formula	case	theory	remark	result
rutile-phase TiO2 containing 2 In and 1 Mo in place of Ti atoms per 8 formula units	lowest-energy config. found, stress = 0, s.g. Imm2, ideal-rutile axes a ≤ b	PBEsol on r²SCAN+rVV10 geometries	not checked against measurements	average Born effective charge of Ti along the a axis 5.37 e; bb component of the Born effective charge tensor averaged over Ti sites 5.37 e; site-averaged BEC of Ti along c 6.41 e; average Born effective charge of Mo along the a axis 5.79 e; bb component of the Born effective charge tensor averaged over Mo sites 5.79 e; site-averaged BEC of Mo along c 6.46 e
gaseous InEt(hmds)	name: (bis(trimethylsilyl)amido)(ethyl)indium	binary-encounter-Bethe (BEB) theory on Hartree-Fock orbitals with an ωB97M-V threshold	not checked against measurements	maximum of the total ionization cross section σ_ion(E) for electron collisions 34.9 Å²; electron energy at the peak of the ionisation cross section 72 eV
dissociation of adsorbed CH3CH(CH3)NCHCNCH(CH3)CH3 into CH3CH(CH3)NCHCNC(CH3)CH3* and H* on Si-terminated NiSi2(111)	-	rev-vdW-DF2	-	length of the breaking C-H bond in the transition state 1.66 Å; rigid-slab imaginary frequency at the first-order saddle point, given as a positive number 650 cm⁻¹; net Bader charge on the adsorbate in the activated complex -1.92 e; ZPVE correction to the forward barrier height -0.18 eV
a-TiO2 (4.1 OH/nm²)	MoO2Cl2 adsorbed on a full inhibitor layer of acetylacetone (enol) (bound by Hacac + OH* → C5H7O2* + H2O; 2.0 per nm²), 1.46 nm² periodic slab, gas held at 10 Pa	transition-state theory on rev-vdW-DF2//r²SCAN+rVV10	not checked against measurements; one patch of a glass that a learned potential made; with estimated vibrations	common logarithm of the fraction of sites occupied by the intact molecule at equilibrium at 400 °C, disregarding reactions -6.4